Computed values

Formula & Space group & Theory & Result \\
\hline
AuPd5Eu2 & P4/mmm & r²SCAN+U, with Eu²⁺ and U = 5 eV & r2SCAN+U energy of the lowest unoccupied 4f state 9.4 eV; r2SCAN+U energy of the highest occupied 4f state -0.5 eV \\
B2 InY & - & r2SCAN & shear modulus μ 23 GPa; elastic modulus 62 GPa \\